Cu atom inserted into amorphous MgSiO₃, charge state +1, E_F at midgap, averaged over the lowest-energy site of each cell by DD-PBE0 on r2SCAN geometries (remark: not checked against measurements; a learned potential made the glass; the glass settled further in some cells) => solution energy (against a free Cu atom) -2.97 eV
extra aluminum atom in a bond-switched, ordinary-density glassy SiO₂ model, charge state +2, E_F at midgap, averaged over the lowest-energy site of each cell by r²SCAN (remark: not checked against measurements; the glass is a bond-switching model) => solution energy (against bulk Al) 2.63 eV, solution energy (against a free Al atom) -0.95 eV
interstitial Ru atom in fluorinated silicate glass (SiOF) containing 7% F, charge state -1, E_F at midgap, averaged over the lowest-energy site of each cell by DD-PBE0 on r2SCAN geometries (remark: not checked against measurements; the glass is a bond-switching model) => solution energy (against a free Ru atom) 2.53 eV
MoSi₂ (molybdenum disilicide) in I4/mmm, sodium substitutional on silicon, Δμ_i ≤ 0 and vacancy E_f ≥ 0 as the only bounds on the rich limits, no limits from other compounds by optB86b-vdW on r2SCAN geometries (remark: not checked against measurements; may not be converged with the cell's size) => solution energy (Mo-rich, Na from bulk Na) 2.49 eV, solution energy (Si-rich, Na from bulk Na) 3.18 eV
amorphous SiO2, one N2 molecule, at one cell's lowest site, centred 3.2 Å from the nearest atom of the undisturbed glass, closest contact N to O 3.16 Å by PBE0-D3(BJ) on r2SCAN+rVV10 geometries (remark: not checked against measurements; a learned potential made the glass) => solution energy (from the free gas, negative if bound) -0.26 eV
an extra Cd atom in fluorosilicate glass (SiOF) with 7% F, charge +1, Fermi level at mid-gap, mean over cells' lowest sites by DD-PBE0 on r2SCAN geometries (remark: not checked against measurements; the glass is a bond-switching model) => solution energy (against a free Cd atom) 0.07 eV
Mn atom inserted into amorphous SiO₂, charge state +2, E_F at midgap, averaged over the lowest-energy site of each cell by r2SCAN+rVV10 on r2SCAN geometries (remark: not checked against measurements; a learned potential made the glass) => solution energy (against bulk Mn) 1.91 eV, solution energy (against a free Mn atom) -1.54 eV
Ti₂AlC in P6₃/mmc, cobalt substitutional on aluminum by optB86b-vdW on r2SCAN geometries (remark: not checked against measurements) => solution energy (against bulk Co and bulk Al) 2.00 eV
extra Ga atom in H-free amorphous silicon oxycarbide with 9% C, charge state +1, E_F at midgap, averaged over the lowest-energy site of each cell by r²SCAN (remark: not checked against measurements; the glass is a bond-switching model) => solution energy (against bulk Ga) 1.00 eV, solution energy (against a free Ga atom) -1.84 eV
RuAl in Pm-3m, Pt on Ru's site, rich limits set by the pure elements or spontaneous vacancies, ignoring other compounds by optB86b-vdW on r2SCAN geometries (remark: not checked against measurements) => solution energy (Ru-rich, Pt from bulk Pt) -1.38 eV, solution energy (Al-rich, Pt from bulk Pt) -2.64 eV
an extra Pb atom in amorphous SiO2, charge +2, Fermi level at mid-gap, mean over cells' lowest sites by r2SCAN+rVV10 on r2SCAN geometries (remark: not checked against measurements; a learned potential made the glass) => solution energy (against bulk Pb) 1.95 eV, solution energy (against a free Pb atom) -1.15 eV
Ir (iridium) in Fm3̄m, H–vacancy complex, H coordinated by 3 Ir, vacancy formation energy included, H referenced to gas-phase H₂ by RPBE on rescaled r2SCAN geometries (remark: not checked against measurements) => solution energy (without zero-point energy) 1.69 eV, solution energy (with zero-point energy from r2SCAN) 1.74 eV
NiSi (nickel monosilicide) in Pnma, aluminum substitutional on nickel by PBEsol on r2SCAN geometries (remark: not checked against measurements) => solution energy (against bulk Al and bulk Ni) 2.28 eV
TiC (titanium carbide) in Fm3̄m, cobalt substitutional on titanium by PBEsol on r2SCAN geometries (remark: not checked against measurements) => solution energy (against bulk Co and bulk Ti) 4.18 eV
an extra Ru atom in amorphous Zn2SiO4, charge +1, Fermi level at mid-gap, mean over cells' lowest sites by PBEsol on r2SCAN geometries (remark: not checked against measurements; a learned potential made the glass) => solution energy (against bulk Ru) 2.38 eV, solution energy (against a free Ru atom) -5.39 eV
Mo (molybdenum) in Im3̄m, niobium on a lattice site by RPBE on r2SCAN geometries (remark: not checked against measurements) => solution energy (against bulk Nb) -0.37 eV
Tl atom inserted into amorphous SiO₂, charge state +1, E_F at midgap, averaged over the lowest-energy site of each cell by DD-PBE0 on r2SCAN geometries (remark: not checked against measurements; a learned potential made the glass) => solution energy (against a free Tl atom) -2.53 eV
CoSi₂ (cobalt disilicide) in Fm3̄m, ruthenium substitutional on silicon, Δμ_i ≤ 0 and vacancy E_f ≥ 0 as the only bounds on the rich limits, no limits from other compounds by PBEsol on r2SCAN geometries (remark: not checked against measurements) => solution energy (Co-rich, Ru from bulk Ru) 0.14 eV, solution energy (Si-rich, Ru from bulk Ru) 1.01 eV
Ni atom inserted into amorphous Al₂O₃, defect charge 0, energetically preferred site of each cell, arithmetic mean over cells by r2SCAN+rVV10 on r2SCAN geometries (remark: not checked against measurements; a learned potential made the glass) => solution energy (against bulk Ni) 2.38 eV, solution energy (against a free Ni atom) -2.47 eV
Ta (tantalum) in Im3̄m, nickel on a lattice site by r²SCAN (remark: not checked against measurements) => solution energy (against bulk Ni) 0.09 eV
Al atom inserted into amorphous NbN, largest interstitial voids as initial sites, relaxed, arithmetic mean over sites by PBEsol on r2SCAN geometries (remark: not checked against measurements; a learned potential made the glass; the glass settled further at some sites) => solution energy (against bulk Al) -0.30 eV
CuAl2 in I4/mcm, Si on Al's site by RPBE on r2SCAN geometries (remark: not checked against measurements) => solution energy (against bulk Si and bulk Al) 0.42 eV
Ni₃Al (trinickel aluminide) in Pm3̄m, V_Al–B complex, B coordination: 8 Ni, incl. E_f(V_Al) vs. elemental Al, B source: B₂H₆, H₂ released by r2SCAN+rVV10 on rescaled r2SCAN geometries (remark: not checked against measurements; run without spin, though r2SCAN would give the crystal moments) => solution energy (without zero-point energy) 2.52 eV, solution energy (with zero-point energy from r2SCAN) 2.13 eV
Al in Fm-3m, B trapped at a vacancy, B next to 5 Al, including the vacancy's formation, B taken from α-rhombohedral B by r2SCAN+rVV10 on rescaled r2SCAN geometries (remark: not checked against measurements) => solution energy (without zero-point energy) 2.17 eV
amorphous organosilicate dielectric (SiCOH) containing one -CH3 group per silicon atom (simulated as Si₂₂C₂₂O₃₃H₆₆), one triplet O2 molecule, lowest-energy site in one cell, centered 2.71 Å from the nearest atom of the pristine glass, shortest contact O–H 2.53 Å by PBE0-D3(BJ) on r2SCAN+rVV10 geometries (remark: not checked against measurements; the glass is a bond-switching model; the search can miss sites where the gas takes an electron or reacts) => solution energy (from the free gas, negative if bound) -0.16 eV
RuSi (ruthenium monosilicide) in Pm3̄m, V_Ru–Cl complex, Cl coordinated by 6 Si and 2 Ru, vacancy formation energy included, Cl referenced to Cl₂ gas and removed Ru to elemental Ru by RPBE on rescaled r2SCAN geometries (remark: not checked against measurements) => solution energy (without zero-point energy) 6.10 eV, solution energy (with zero-point energy from r2SCAN) 6.13 eV
SiO₂ glass with six Si atoms per OH group (represented by Si₃₆O₇₅H₆), one triplet O2 molecule, lowest-energy solute site in one amorphous cell, centred 3.2 Å from the nearest atom of the solute-free host, minimum solute–host separation r(O–O) = 3.13 Å by PBE0-D3(BJ) on r2SCAN+rVV10 geometries (remark: not checked against measurements; the glass is a bond-switching model; the search can miss sites where the gas takes an electron or reacts) => solution energy (from the free gas, negative if bound) -0.25 eV
Ta₂N (ditantalum nitride) in P3̄1m, V_Ta–Cl complex, Cl adjacent to 5 Ta and 4 N, including the cost of creating the Ta vacancy, relative to gas-phase Cl₂ and pure tantalum by r²SCAN (remark: not checked against measurements) => solution energy (without zero-point energy) 3.00 eV, solution energy (with zero-point energy) 3.03 eV
amorphous Si:H at 10 at.% H concentration (cell composition H₁₂Si₁₀₈), one HCl molecule, lowest-energy site in one cell, centered 2.52 Å from the nearest atom of the pristine glass, shortest contact Cl–H 2.56 Å by rev-vdW-DF2 on r2SCAN+rVV10 geometries (remark: not checked against measurements; a learned potential made the glass; for the intact gas, which may also react with the glass) => solution energy (from the free gas, negative if bound) -0.42 eV
Cu (copper) in Fm3̄m, ruthenium on a lattice site by r²SCAN (remark: not checked against measurements) => solution energy (against bulk Ru) 1.04 eV
Pt (platinum) in Fm3̄m, N–vacancy complex, N coordinated by 4 Pt, vacancy formation energy included, N referenced to gas-phase N₂ by RPBE on rescaled r2SCAN geometries (remark: not checked against measurements; run without spin, though r2SCAN would give the crystal moments; a site further from the vacancy may bind it more) => solution energy (without zero-point energy) 2.75 eV, solution energy (with zero-point energy from r2SCAN) 2.79 eV
extra Ca atom in organosilicate glass (SiCOH) with CH₂ as a quarter of its bridges, defect charge 0, energetically preferred site of each cell, arithmetic mean over cells by r2SCAN+rVV10 on r2SCAN geometries (remark: not checked against measurements; the glass is a bond-switching model) => solution energy (against bulk Ca) -0.26 eV, solution energy (against a free Ca atom) -2.50 eV